First-principles data

With HSE06@PBE, we obtain for ordered GeSe₀.₅Te₀.₅ (No. 166) a calculated band gap of 0.45 eV.

Calculations on MgZn4O5 (C2/m) (-0.5% biaxial strain in the (001) plane) with r²SCAN yield an energy relative to the unstrained cell of 0.450 meV/atom and a mean in-plane stress, positive in tension of -1.500 GPa.

Calculations on Bi2O2S (I4/mmm) with HSE06@PBE yield a calculated smallest direct gap of 2.303 eV.

With PBEsol, we obtain for ordered AuCl₀.₅Br₀.₅ (No. 38) a density of 10.15 g/cm³, a mean distance to the nearest neighbour of 2.745 Å, a lattice constant a of 3.560 Å, a lattice constant b of 4.019 Å, a lattice constant c of 11.64 Å and a mean distance from the Au site to its first shell of neighbours of 2.824 Å.

With PBEsol, we obtain for NiCo2B (Pnma) (+1.5% biaxial strain in the (001) plane) a lattice constant a of 5.231 Å, a lattice constant b of 6.626 Å, a lattice constant c of 4.230 Å, a density of 8.488 g/cm³, a mean distance to the nearest neighbour of 2.020 Å and a shortest distance from Ni to its first shell of neighbours of 2.014 Å.

With r²SCAN, we obtain for HfZr₂N₃ (No. 8) (under uniaxial strain of -1.2% in the [001] direction) a volume of 11.8 Å³ per atom.

Calculations on RuRh (No. 5) with PBE yield a calculated band gap of 0.00 eV.

Calculations on ZrPtS4 (P2/m) (-2% biaxial strain in the (100) plane) with HSE06@PBE yield a calculated band gap of 1.08 eV.

Calculations on TiGeN₂O (No. 9) (shear strain of +2.25% between the [001] and [100] directions) with WC yield a calculated band gap of 2.56 eV.

Calculations on ordered W₀.₂₅Mo₀.₇₅Te₂ (No. 6) (under 8 GPa) with optB88-vdW yield a density of states within about 0.4 eV of the Fermi level of 0.338 states/eV per atom.

With r²SCAN, we obtain for an ultrathin sheet of BiSbSeTe₂ (uniaxial ΔL/L_0 = +4.5% along the in-plane direction orthogonal to a shortest lattice vector) a hole mass (harmonic mean over directions) of 0.433 m_e, an energy relative to the unstrained cell of 12.39 meV/atom and a uniaxial stress, positive in tension of 2.793 N/m.

With LDA, we obtain for K2TaVO6 (Amm2) a calculated smallest direct gap of 2.289 eV.